Calculations on an O atom (bonded to 4 In; 2.79 Å from the defect) at interstitial H (charge +1; as a hydroxyl; nearest metals In at 2.6 Å, Zn at 2.6 Å, In at 2.6 Å, In at 2.6 Å and In at 2.7 Å) in a-InGaZnO (In:Ga:Zn = 5:1:3) with r2SCAN meta-GGA (remark: such values missed their lab check; a learned potential made the glass) yield a C_Q(¹⁷O) of 1.77 MHz and an EFG asymmetry parameter η of 0.68. Calculations on a Si atom (bonded to 3 H and N, and to Ru of the surface) of intact adsorbed SiH3(NiPr2) on (2×2)-O_hcp/Ru(0001) at θ_O = 0.25 (adsorbate coverage of 0.99 per nm²) with PBEsol ΔSCF on r²SCAN+rVV10 geometries (remark: not checked against measurements; at best metastable, as a reacted form is lower) yield a chemical shift of the silicon 2p3/2 binding energy relative to silicon bound to 3 H and N in SiH3(NiPr2) vapour, after adding the work function that the surface has before adsorption of -0.61 eV. Calculations on Sn on Ge's site next to a vacancy of Si in zinc-blende SiGe (F-43m) (an ordered alloy, charge -2, atom: Si with 3 Ge at 2.40 to 2.44 Å and 1 Sn at 2.74 Å, 2.3 Å from the defect) with r2SCAN meta-GGA (remark: leaves out electrons in basins with no nucleus) yield a QTAIM atomic charge of Si in the ground state of 0.18 e and a change in Si Bader charge relative to the perfect crystal of -0.17 e. Calculations on AlH3(NMe3) adsorbed on bare NiAl(110) (molecular adsorption, coverage 1.08 nm⁻²) with r²SCAN+rVV10 yield a surface deformation energy of 0.48 eV, a deformation energy of the adsorbate of 0.96 eV, a ΔE_int of the deformed adsorbate and slab of -3.75 eV and an E_ads,nl (nonlocal dispersion part of the adsorption energy) of -0.43 eV. With transition-state theory on HSE06-D3(BJ)//r²SCAN+rVV10, we obtain for the reaction NH2* + benzotriazole → C6H4N3* + NH3 on a-Si3N4 slab terminated by NH2 (4.3 nm⁻²) and NH (4.3 nm⁻²) (at a gas pressure of 10 Pa, in a 1.16 nm² simulation cell) (remark: not checked against measurements; its edge-sharing tetrahedra may be unusually reactive; one patch of a glass that a learned potential made; the slab has a lower form) an Ea for desorption of the gaseous product (Arrhenius, 250 °C) of 0.42 eV and a decadic logarithm of the rate constant for release of the gaseous product from the surface in s⁻¹ at 250 °C of 10.8. With transition-state theory on HSE06-D3(BJ)//r²SCAN+rVV10, we obtain for the reaction Ru(chd)(CO)3 → Ru(chd)(CO)2* + CO (Ru(chd)(CO)3 = tricarbonyl(1,3-cyclohexadiene)ruthenium) on a-SiO2 with an OH site density of 4.1 sites/nm² (at a gas pressure of 10 Pa, in a 1.45 nm² simulation cell) (remark: r2SCAN+rVV10 missed its lab check on sticking probabilities; a lower path may exist; one patch of a glass that a learned potential made; the slab has a lower form; with estimated vibrations) an Arrhenius activation energy of the surface reaction starting from the adsorbed state at 250 °C of 1.81 eV, a log10[k(250 °C)/s⁻¹] for the adsorbed precursor state reacting of -2.6, a log10 of the backward rate constant (s⁻¹) at 250 °C of 11.0 and a log10 γ (γ = reaction probability per collision) at 250 °C of -12.6. With r²SCAN+rVV10, we obtain for (3-aminopropyl)triethoxysilane adsorbed on bare W(110) (coverage 0.67 per nm², intact) a closest bonding distance of adsorbate N to surface W of 2.33 angstrom, a closest bonding distance of adsorbate O to surface W of 2.21 angstrom, a closest bonding distance of adsorbate H to surface W of 2.04 angstrom, a largest change in Si-O bond length on adsorption of 0.047 angstrom, a largest change in C-O bond length on adsorption of 0.044 angstrom and a largest change in C-H bond length on adsorption of 0.040 angstrom. With DFT-LDA, we obtain for perovskite BaTiO3 with 2 Ga substituting for Ti and 1 O vacancy per 8 formula units (lowest arrangement found, stress-free, space group P4mm, pseudocubic axes a ≤ b ≤ c, single domain at 0 K and fixed strain) (remark: the same calculation in r2SCAN+rVV10 missed its lab check; functionals disagree over twofold along one direction; the cell is polar, so this may be a frozen ferroelectric's response) an average static permittivity ⟨εs⟩ of 113, a static relative permittivity along the a axis of 152, a static κ along the b axis of 152 and a static relative permittivity along the c axis of 33.8. Calculations on the reaction N(g) → N(surface) on initially bare Ge(100), with buckled dimers (p(2×2)), after adsorbing 9.4 N per nm² (1.28 nm² cell) with rev-vdW-DF2//r²SCAN+rVV10 (remark: r2SCAN+rVV10 missed its lab check on metals; a rebuilt layer, which a real surface needn't reach) yield an average ΔE of reaction over the coverage range from zero to the present coverage of -4.98 eV. Calculations on a Zn atom (neighbours O at 1.93, 1.96 and 2.06 Å; nearest metal Ga at 2.71 Å; 1.96 Å from the defect) at an O vacancy holding one H (charge 0; as H on metal; the missing O was bonded to 1 Ga and 3 Zn; nearest metals Ga at 1.6 Å, Zn at 2.0 Å, Zn at 2.1 Å, Zn at 2.8 Å and Ga at 3.2 Å) in amorphous Ga-Zn oxide (Ga:Zn = 1:5) with LAK on r²SCAN geometries (remark: a learned potential made the glass; this form is never the stable one in HSE06) yield a local s spin magnetization inside the PAW sphere of 0.068 electrons, a p-projected spin density integrated over the atomic PAW sphere of 0.056 electrons and a local d spin magnetization in the PAW sphere of 0.004 electrons. With ωB97M(2) with measured sublimation enthalpies and rev-vdW-DF2's formation energy of the solid, we obtain for the reaction MoI4(g) + 9 SiH2Cl2(g) → MoSi2(s) + SiI4(g) + 6 SiHCl3(g) + 6 H2(g) (remark: the same calculation in ωB97M-V missed its lab check) an enthalpy change of the reaction at 298 K of -4.25 eV. Calculations on CHC(a) → C2(a) + H(a) on the Si-terminated (110) face of Mo5Si3 with harmonic transition-state theory on RPBE//rev-vdW-DF2 (remark: the barrier may be far too high, as the path may not begin at the reactant's lowest pose) yield a log10 k_fwd (s⁻¹) at 200 °C of -4.7, a log10 k_fwd (s⁻¹) at 300 °C of -1.7, a log10 k_fwd (s⁻¹) at 400 °C of 0.4 and a log10 kb (s⁻¹ per site, unit coverages) at 300 °C of 5.8. With HSE06 hybrid DFT, we obtain for O on Se's site in free-standing monolayer WSe2 (2H) under 4% biaxial tension (remark: a lower bound, as the guest's own compounds aren't counted; not checked against measurements) a formation energy at q = 0 under tungsten-rich conditions with O2 gas as the oxygen source of -1.62 eV and a formation energy at q = 0 under selenium-rich conditions with O2 gas as the oxygen source of -0.72 eV. Calculations on *MoH2 → *MoH + *H over Mo(111) with r²SCAN+rVV10//rev-vdW-DF2 (remark: the same calculation in rev-vdW-DF2 missed its lab check) yield an Ea from the adsorbed reactant of 0.35 eV. With LAK on r²SCAN geometries, we obtain for a Zn atom (bonded to 3 O; to 4 O without the defect; 2.58 Å from the defect) at an O vacancy holding two H (charge +2; as one H on metal and a hydroxyl; the missing O was bonded to 2 In and 2 Zn; nearest metals Zn at 1.9 Å, In at 2.2 Å, In at 2.2 Å, Zn at 2.6 Å and Zn at 3.5 Å) in amorphous In-Ga-Zn oxide (In:Ga:Zn = 2:1:1) (remark: such values missed their lab check; a learned potential made the glass) a ⁶⁷Zn C_Q of 58.9 MHz. Calculations on PbSr (Cmcm) (DFT-r2SCAN optimised structure, c0 < a0 < b0) with r²SCAN+SOC yield a ballistic-limit conductance per cross-sectional area, current crossing the (111) plane of 0.213 ×10¹⁵ S/m². With scalar-relativistic r²SCAN, we obtain for an isolated pair of neutral Cr and Ir atoms (lowest electronic state found, spin-unrestricted) a ⟨S²⟩(R = 1.3 Å) of 3.76, a ⟨S²⟩(R = 1.4 Å) of 3.77, a ⟨S²⟩(R = 1.5 Å) of 3.78, a ⟨S²⟩(R = 1.6 Å) of 3.80, a ⟨S²⟩(R = 1.8 Å) of 3.89 and a ⟨S²⟩(R = 2 Å) of 4.25. Calculations on thermal ALD of Al3Ti on Al-terminated Al3Ti(110) from Ti(N(CH3)2)3Cp, then AlH3(N(CH3)3) (doses: 10 Pa for 2 s then 100 Pa for 10 s, with 5 s purges) with a mean-field microkinetic model on optB88-vdW//rev-vdW-DF2 (worse than guessing on published processes) (remark: this model missed its lab check; the model has no sink for the precursor's carbon, so any that stays limits growth; saturation is unsure, as dense layers rebuild the surface; the cycles deposit an excess of the co-reactant's metal, with solid AlN favoured; the co-reactant alone keeps depositing its own metal) yield a net Al loading per cycle at T = 200 °C of 1.3e+07 atoms/nm², a net Ti loading per cycle at T = 200 °C of 0.00 atoms/nm², a net Al loading per cycle at T = 300 °C of 1.2e+07 atoms/nm², a net Ti loading per cycle at T = 300 °C of 0.00 atoms/nm², a net Al loading per cycle at T = 400 °C of 1.1e+07 atoms/nm² and a net Ti loading per cycle at T = 400 °C of 0.060 atoms/nm². With r²SCAN+rVV10, we obtain for one triplet O2 molecule in phosphosilicate glass with one P to eight Si (modelled as Si32P4O74) (at one cell's bottleneck, in a ring of 9 Si, 1 P and 10 O atoms, centred 2.06 Å from the nearest atom of the undisturbed glass, closest contact O to O 2.51 Å, at the transition state) (remark: the glass is a bond-switching model; the search can miss sites where the gas takes an electron or reacts) a maximum guest harmonic frequency in the frozen-host approximation of 1630 cm-1, a rigid-host harmonic frequency ω of guest mode 2 (in descending order of frequency) of 290 cm-1, a 3rd highest harmonic frequency of the guest (host atoms fixed) of 240 cm-1, an ω_harm of the guest (4th highest mode, fixed host) of 160 cm-1 and an ω_harm of the guest (5th highest mode, fixed host) of 140 cm-1. Calculations on the [Co(C2H4NO2)(H2O)4]⁺ cation in water (octahedral, quartet, ligand bound by 1 amine N and 1 carboxyl O; ligand, in any protonation state: glycinate) with ωB97M-V/SMD//B3LYP-D4 with no outer waters yield a Co-O(carboxyl) bond order (Wiberg) of 0.20, a Wiberg bond order between cobalt and the ligand's amine nitrogen of 0.21, a WBI_min(Co–OH2) of 0.14 and a highest WBI among the Co–H2O bonds of 0.15. Calculations on the reaction O-[C5H13O2Si]* + Hf(NMe2)4 → O-Hf(NMe2)3* + [C5H13O2Si]NMe2 (Hf(NMe2)4 = tetrakis(dimethylamido)hafnium) at a full inhibitor layer of trimethoxy(propyl)silane (bound by Si(nPr)(OMe)3 + H* → SiC5H13O2* + CH4O; 1.8 per nm²) on TiN(111) with θ(O) = 1 at the next N sites and θ(H) = 1/3 on top of the O (at a gas pressure of 10 Pa, in a 1.62 nm² simulation cell) with transition-state theory on r²SCAN+rVV10 (remark: not checked against measurements; from a constrained structure, not a true saddle; other bonds change too; the final products' energy is unknown; with estimated vibrations) yield a log10(net TOF / s⁻¹) at 150 °C, without competing reactions of -49.0, a log10(net TOF / s⁻¹) at 250 °C, without competing reactions of -40.7 and a log10(net TOF / s⁻¹) at 350 °C, without competing reactions of -35.0. With r2SCAN meta-GGA, we obtain for the carbon self-interstitial neighboring a magnesium atom occupying a silicon lattice site in 4H-SiC (P63mc) (4H polytype, charge 0, C1 symmetry, atom: the defect's C, with 1 C, 2 Si and 1 Mg as neighbours) (remark: the structure may be metastable in r2SCAN) an Einstein frequency along the stiffest axis (all other atoms fixed) of 1377 cm-1, a middle principal Einstein frequency of the atom with the rest of the lattice held fixed of 661 cm-1 and an Einstein-oscillator wavenumber ν̃_E for one atom vibrating along its axis of smallest force constant in an otherwise rigid lattice of 423 cm-1. Calculations on an O atom (bonded to 3 In and 1 Zn; 2.91 Å from the defect) at interstitial H (charge -1; as H on metal; nearest metals Zn at 1.8 Å, In at 1.9 Å, In at 2.8 Å, Zn at 3.1 Å and Ga at 3.3 Å) in a-InGaZnO (In:Ga:Zn = 3:1:2) with HSE06 on r²SCAN geometries (remark: such values missed their lab check; a learned potential made the glass; usually not the lowest form at this charge) yield a C_Q(¹⁷O) of -3.03 MHz. With RPBE//r²SCAN+rVV10, we obtain for the ligand transfer F* + Al(CH3)3 → CH3* + AlF(CH3)2, which hands CH3 to a top Sr atom (originally bonded to 7 F) on SrF2(111) (1.29 nm² supercell) (remark: r2SCAN+rVV10 missed its lab check on barriers; no saddle was found; the ligand ends on another atom) a reaction barrier with respect to the adsorbed reactant of 1.67 eV. With HSE06 on r²SCAN+rVV10 geometries, we obtain for polar orthorhombic ZrO2 (space group 29) with a cation-site Te fraction of 6.25% (zero stress, single Zr30Te2O64 SQS, lowest-energy unconstrained switching path found, 32 f.u. reversed) a theoretical bandgap energy (at the transition state) of 4.46 eV. Calculations on the gas-phase dissociative ionization e⁻ + W(iPr)F5 → W(iPr)F4⁺ + F + 2 e⁻ with r²SCAN-D4//ωB97X-D3(BJ) (remark: not checked against measurements) yield a thermochemical reaction threshold ΔE(0 K) of 12.33 eV. With PBE0-D3(BJ), we obtain for the gas-phase reaction SnCl(NMe2)3 → SnCl(NMe2)2 + NMe2 (remark: not checked against measurements) a bond dissociation enthalpy at 298 K of 208.2 kJ mol⁻¹ and an entropy change of the reaction at 298 K and 1 bar of 211 J/(mol K). Calculations on aqueous [ZrCl3(OH)(H2O)2] (octahedral, singlet) with B3LYP-D4/C-PCM with 12 explicit outer waters yield an average zirconium–chlorine bond length of 2.495 angstrom, a d_avg(Zr–OH) of 1.928 angstrom, a d_avg(Zr–OH₂) of 2.245 angstrom, a hydrogen-bond number NHB (donor: solute, acceptor: outer waters) of 5 and a nHB accepted from outer-shell waters of 2. Calculations on MeSH adsorbed on bare Si(100), with buckled dimers (p(2×2)) (coverage 0.85 per nm², intact) with r²SCAN+rVV10 (remark: at best metastable, as a reacted form is lower in r2SCAN+rVV10) yield a closest bonding distance of adsorbate S to surface Si of 2.31 angstrom, a largest change in S-H bond length on adsorption of 0.029 angstrom, a largest change in C-H bond length on adsorption of 0.002 angstrom and a largest change in S-C bond length on adsorption of -0.001 angstrom. With r2SCAN meta-GGA, we obtain for an O vacancy holding two H (charge +1; as two H on metals; the missing O was bonded to 1 In and 2 Ga; nearest metals Ga at 1.8 Å, In at 2.4 Å, In at 3.1 Å, Ga at 3.3 Å and Ga at 3.4 Å) in a-InGaO (In:Ga = 1:2) (remark: not checked against measurements; a learned potential made the glass; this form is never the stable one in HSE06) a standard deviation of the full EPR spectrum due to In, Ga and H hyperfine splittings of 20.8 mT, a second-moment width √M2 of the full In, Ga and H ESR hyperfine envelope omitting the nucleus with the largest share of M2 of 15.1 mT and an unpaired-spin participation ratio relative to the cell size (about 180 atoms) of 0.016. Calculations on the I–W pair (neutral atoms, isolated) (spin treatment: unrestricted, state: lowest found) with scalar-relativistic MP2 (remark: unlike r2SCAN's) yield an excess of α over β electrons at an interatomic distance of 1.6 Å of 1 and an excess of α over β electrons at an interatomic distance of 1.8 Å of 3. Calculations on the fcc Cu(111) / bcc W(110) junction (sequence from the lowest layer up, 9:7 near-coincidence of surface cells, strains within 1.3%, 7° rotation between one crystal's close-packed rows and the next's) with r2SCAN meta-GGA (remark: an idealized interface) yield a lower copper net Bader charge per unit area of -2.1 e/nm² and a Bader charge per area on the upper W (positive = electron loss) of 2.1 e/nm².